First-principles data

- MnPd2Au5 (space group Pbam): r2SCAN meta-GGA Fermi-level density of states g(E_F) in the presence of SOC 0.27 per eV per atom
- CrRhPt2 (space group P4/mmm): r2SCAN meta-GGA bulk modulus K 237 GPa
- YGaTe3 (space group #40): r2SCAN+rVV10 m_h* along a 0.17 mₑ, hole effective mass along [001] 0.88 mₑ, hole effective mass along b 1.6 mₑ
- NiPt2Se6 (space group C2/m): r2SCAN+rVV10 (ρλ)_max (worst transport axis) 255 ×10⁻¹⁶ Ω m²
- MgZn (space group Cmcm): r2SCAN meta-GGA plasma frequency ω_p 7.41 eV, root mean square (RMS) electron velocity on the Fermi surface 11.6 ×10⁵ m/s, electrical resistivity times electron MFP 10.8 ×10⁻¹⁶ Ω m², min. plasma freq. 6.20 eV, maximum plasma energy ħω_p 7.96 eV, ρλ along the most favorable axis 9.28 ×10⁻¹⁶ Ω m²
- TiNi4Zn (space group #216): r2SCAN meta-GGA real permittivity ε′ at 633 nm -3.4, imaginary part of the relative permittivity at 633 nm 21
- Co3TeO8 (space group #186): r2SCAN+U average Bader volume of Co 7.0 Å3, average Bader volume of Te 9.0 Å3, average Bader volume of O 11.6 Å3
- Zr2Pt2Zn3 (space group #12): r2SCAN meta-GGA σ_abs/V for a small spherical nanoparticle in water at λ = 400–700 nm 17 μm²/μm³, σ_abs/V for a small spherical nanoparticle in water at λ = 700–1350 nm 5.4 μm²/μm³
- Pd8Si2P (space group #12): r2SCAN meta-GGA elastic constant C44 65.2 GPa, elastic constant C55 35.9 GPa, elastic constant C66 49.7 GPa, elastic constant C15 -22.9 GPa, elastic constant C25 16.0 GPa, elastic constant C35 -0.4 GPa
- V5Ni4Pt (space group #123): r2SCAN meta-GGA mean atomic volume 12 Å³ per atom
- Np3Rh4P4 (space group #71): r2SCAN meta-GGA E_form -1.1 eV per atom
- CsAgUTe3 (space group #63): r2SCAN+rVV10 conduction-band effective mass along c 1.5 mₑ, m_e*[100] 1.8 mₑ
- TaRh4Pt2 (space group #1): r2SCAN meta-GGA average Bader volume of Ta 11.7 Å3, average Bader volume of Rh 14.4 Å3, average Bader volume of Pt 16.6 Å3
- La2Ir3ZnAl4 (space group #115): r2SCAN meta-GGA computed VBM–CBM gap 0.0 eV
- RhPdGa (space group #107): r2SCAN meta-GGA mean atomic volume 14 Å³ per atom
- BaPt3Ag2 (space group #191): r2SCAN meta-GGA (ρλ)_max (worst transport axis) 28.4 ×10⁻¹⁶ Ω m²